Q: What does DFT (r2SCAN) give for Zn diffusion in fcc Ir (bulk) (remark: this method missed its lab check)?
A: The migration barrier of the pair of substitutional Zn and a vacancy on Ir sites is 2.48 eV.